DFT results

We ran LAK on r2SCAN geometries on GaAs:Mn (F-43m, N_Mn = 6.9×10²⁰ cm⁻³, 3.12% of Ga sites) (periodic array of neutral dopants, at the undoped r2SCAN lattice, site symmetry -43m, no spin-orbit coupling) (remark: not checked against measurements) and found that its hole–dopant scattering potential (rms matrix element × cell volume) for states 0.55 Å⁻¹ apart and 0.27 eV from the band edge is 110 eV Å³.
We ran DFT (r2SCAN) on GaSb:Sn (F-43m, N_Sn = 5.5×10²⁰ cm⁻³, 3.12% of Sb sites) (periodic array of neutral dopants, at the undoped r2SCAN+rVV10 lattice, no spin-orbit coupling) (remark: not checked against measurements) and found that its hole–dopant scattering potential (rms matrix element × cell volume) for states 0.52 Å⁻¹ apart and 0.30 eV from the band edge is 72 eV Å³.
When GaSb:Cd (F-43m, N_Cd = 2.7×10²⁰ cm⁻³, 1.56% of Ga sites) (periodic array of neutral dopants, at the undoped r2SCAN+rVV10 lattice, no spin-orbit coupling) is calculated with DFT (r2SCAN) (remark: not checked against measurements), the hole–dopant scattering potential (rms matrix element × cell volume) for states 0.45 Å⁻¹ apart and 0.22 eV from the band edge is 69 eV Å³.
When BP:Be (F-43m, N_Be = 6.7×10²⁰ cm⁻³, 1.56% of B sites) (periodic array of neutral dopants, at the undoped r2SCAN lattice, no spin-orbit coupling) is calculated with LAK on r2SCAN geometries (remark: not checked against measurements), the hole–dopant scattering potential (rms matrix element × cell volume) for states 0.60 Å⁻¹ apart and 0.33 eV from the band edge is 30 eV Å³.
When GaP (F-43m) with Mg on 1.56% of the Ga sites (3.9×10²⁰ cm⁻³) (periodic array of neutral dopants, at the undoped r2SCAN lattice, no spin-orbit coupling) is calculated with DFT (r2SCAN) (remark: not checked against measurements), the hole–dopant scattering potential (rms matrix element × cell volume) for states 0.50 Å⁻¹ apart and 0.20 eV from the band edge is 33 eV Å³.
When C-doped BP (F-43m, 3.12% of P sites substituted, 1.3×10²¹ cm⁻³) (periodic array of neutral dopants, at the undoped r2SCAN lattice, no spin-orbit coupling) is calculated with TASK on r2SCAN geometries (remark: not checked against measurements), the hole–dopant scattering potential (rms matrix element × cell volume) for states 0.69 Å⁻¹ apart and 0.43 eV from the band edge is 25 eV Å³.
When AlSb (F-43m) with Be on 1.56% of the Al sites (2.7×10²⁰ cm⁻³) (periodic array of neutral dopants, at the undoped r2SCAN+rVV10 lattice, no spin-orbit coupling) is calculated with LAK on r2SCAN geometries (remark: not checked against measurements), the hole–dopant scattering potential (rms matrix element × cell volume) for states 0.44 Å⁻¹ apart and 0.16 eV from the band edge is 37 eV Å³.
We ran TASK on r2SCAN geometries on ZnSe:N (F-43m, N_N = 3.4×10²⁰ cm⁻³, 1.56% of Se sites) (periodic array of neutral dopants, at the undoped r2SCAN lattice, no spin-orbit coupling) (remark: not checked against measurements) and found that its hole–dopant scattering potential (rms matrix element × cell volume) for states 0.48 Å⁻¹ apart and 0.13 eV from the band edge is 18 eV Å³.
When InAs:Ca (F-43m, N_Ca = 2.8×10²⁰ cm⁻³, 1.56% of In sites) (periodic array of neutral dopants, at the undoped r2SCAN+rVV10 lattice, no spin-orbit coupling) is calculated with LAK on r2SCAN geometries (remark: not checked against measurements), the hole–dopant scattering potential (rms matrix element × cell volume) for states 0.45 Å⁻¹ apart and 0.17 eV from the band edge is 28 eV Å³.
We ran TASK on r2SCAN geometries on Mg-doped AlSb (F-43m, 6.25% of Al sites substituted, 1.1×10²¹ cm⁻³) (periodic array of neutral dopants, at the undoped r2SCAN+rVV10 lattice, no spin-orbit coupling) (remark: not checked against measurements) and found that its hole–dopant scattering potential (rms matrix element × cell volume) for states 0.72 Å⁻¹ apart and 0.22 eV from the band edge is 83 eV Å³.
We ran DFT (r2SCAN) on InP (F-43m) with Mn on 3.12% of the In sites (6.1×10²⁰ cm⁻³) (periodic array of neutral dopants, at the undoped r2SCAN+rVV10 lattice, site symmetry -43m, no spin-orbit coupling) (remark: not checked against measurements) and found that its hole–dopant scattering potential (rms matrix element × cell volume) for states 0.53 Å⁻¹ apart and 0.23 eV from the band edge is 110 eV Å³.
When Sn-doped InAs (F-43m, 6.25% of As sites substituted, 1.1×10²¹ cm⁻³) (periodic array of neutral dopants, at the undoped r2SCAN+rVV10 lattice, no spin-orbit coupling) is calculated with HSE06 on r2SCAN geometries (remark: not checked against measurements), the hole–dopant scattering potential (rms matrix element × cell volume) for states 0.73 Å⁻¹ apart and 0.26 eV from the band edge is 200 eV Å³.